DFT results

| crystal | space group | system | method | result |
|---|---|---|---|---|
| Ge1 Mg1 N2 | #166 | - | WC | reciprocal of the direction-averaged inverse hole effective mass 0.649 m₀; G_H 151.2 GPa; E_Hill 355.7 GPa; elastic stiffness constant C11 431.8 GPa; elastic stiffness constant C12 100.2 GPa |
| Hf2 S3 Se5 Zr2 | #156 | under biaxial strain of +2% in the (0001) plane | r²SCAN | reciprocal of the direction-averaged inverse hole effective mass 0.536 m₀ |